Computed values

| Compound | System | Method | Remark | Infrared intensity (per cell, field normal to the surface) [km/mol] |
|---|---|---|---|---|
| amorphous SiO2 surface with 4.1 OH groups per nm² | band of the bend of OH bonded to Si (mixed with the antisymmetric Si-O stretch of OH bonded to Si; the 3rd highest in wavenumber of 3 such; one mode per cell) at the reacting site before the step O-H* + (O)2Hf(C5H5)(NMe2)* → (O)3Hf(C5H5)* + HNMe2 (earlier: HfCp(NMe2)3 binds at O-H and loses NMe2 as HNMe2, then the grafted group loses NMe2 as HNMe2 to another O-H), 1.5 nm² surface cell | rev-vdW-DF2 | not checked against measurements; one small patch, and a learned potential made the glass | 10 |